Ga4AsSb3 [#8], P = 1.5 GPa
functional: r2SCAN
maximum distance from As to its first-shell neighbors: 2.514 Å
(V − V_0)/V_0: -2.446 %

Cd5SSe2Te2 [R3m], -1.5% biaxial strain in the (0001) plane
functional: PBE
calculated VBM–CBM gap: 0.0 eV

InAlN2 [P3m1]
functional: PBE+D3(BJ)
calculated minimum direct band gap: 0.947 eV
measured: Al0.5In0.5N (alloy, wurtzite, P63mc): optical gap = 2.56 eV (film, sputtered on sapphire, degenerate n-type 10^20-10^21 cm-3, Burstein-Moss shifted)

ZrSi3O8 [#12]
functional: r2SCAN
average nearest-neighbor distance at the 6-coordinate Zr site: 2.057 Å

cubic CdTe, under uniaxial strain of +1.2% in the [110] direction
functional: r2SCAN
crystallographic density D_x: 5.631 g/cm³
average nearest-neighbor distance: 2.841 Å
shortest bond length from Cd to its first coordination sphere: 2.841 Å
maximum distance from Cd to its first-shell neighbors: 2.846 Å
average lateral strain: -0.407 %
measured: unstrained CdTe (F-43m): density = 5.9 g/cm³ (298 K)

scandium copper aluminum oxide ScCu2AlO4 [#164], keeping the ScCu2GaO4 lattice
functional: GW (G₀W₀@PBE)
calculated minimum direct band gap: 3.680 eV

LiMnSbO4 [#95]
functional: PBE+U
lattice parameter a: 6.250 Å
cell length c: 8.723 Å

hafnium zirconium sulfide Hf3ZrS8 [#111]
functional: PBEsol
remark: doubtful
orientationally averaged electronic relative permittivity ε_r,∞: 13.82
polarization-averaged long-wavelength refractive index: 3.717